Simulation summary

tetragonal Na5Tm4Si4O16F [I-4, no. 82] by r²SCAN => Bader partial charge averaged over Na sites 0.89 e, Bader partial charge averaged over Tm sites 2.26 e, Bader partial charge averaged over Si sites 3.30 e, Bader partial charge averaged over O sites -1.61 e, Bader partial charge averaged over F sites -0.85 e
rhombohedral CaNi2(PO4)2 [R-3, no. 148] by r2SCAN+U => Bader partial charge averaged over Ca sites 1.71 e, Bader partial charge averaged over Ni sites 1.39 e, Bader partial charge averaged over P sites 3.85 e, Bader partial charge averaged over O sites -1.53 e
tetragonal ScRuZn2 [I4/mmm, no. 139] by r²SCAN => Bader partial charge averaged over Sc sites 1.51 e, Bader partial charge averaged over Ru sites -1.06 e, Bader partial charge averaged over Zn sites -0.23 e
orthorhombic V9Au2Al [Pmmm, no. 47] by r²SCAN => Bader partial charge averaged over V sites 0.50 e, Bader partial charge averaged over Au sites -2.04 e, Bader partial charge averaged over Al sites -0.40 e
tetragonal RuRhSn4 [I4/mcm, no. 140] by r²SCAN => Bader partial charge averaged over Ru sites -0.71 e, Bader partial charge averaged over Rh sites -0.71 e, Bader partial charge averaged over Sn sites 0.36 e
La6In2CO [Fm-3m] by r²SCAN => Bader partial charge averaged over La sites 1.24 e, Bader partial charge averaged over In sites -1.94 e, Bader partial charge averaged over C sites -2.08 e, Bader partial charge averaged over O sites -1.48 e
orthorhombic MnPdAs [Pnma, no. 62] by r²SCAN => Bader partial charge averaged over Mn sites 0.97 e, Bader partial charge averaged over Pd sites -0.35 e, Bader partial charge averaged over As sites -0.62 e
orthorhombic Ti2Ni3Al [Cmmm, no. 65] by r²SCAN => Bader partial charge averaged over Ti sites 1.40 e, Bader partial charge averaged over Ni sites -1.37 e, Bader partial charge averaged over Al sites 1.31 e
orthorhombic SrRh5As2 [Immm, no. 71] by r²SCAN => Bader partial charge averaged over Sr sites 1.40 e, Bader partial charge averaged over Rh sites -0.28 e, Bader partial charge averaged over As sites -0.01 e
trigonal AgHg2PaI6 [P-3m1, no. 164] by r2SCAN+rVV10 => Bader partial charge averaged over Ag sites 0.34 e, Bader partial charge averaged over Hg sites -0.01 e, Bader partial charge averaged over Pa sites 2.11 e, Bader partial charge averaged over I sites -0.41 e
CsKTcO4 [P21/m] by r²SCAN => Bader partial charge averaged over Cs sites 0.89 e, Bader partial charge averaged over K sites 0.87 e, Bader partial charge averaged over Tc sites 2.32 e, Bader partial charge averaged over O sites -1.02 e
trigonal TiTa3Ge2C2 [P3m1, no. 156] by r²SCAN => Bader partial charge averaged over Ti sites 1.53 e, Bader partial charge averaged over Ta sites 1.48 e, Bader partial charge averaged over Ge sites -0.98 e, Bader partial charge averaged over C sites -2.01 e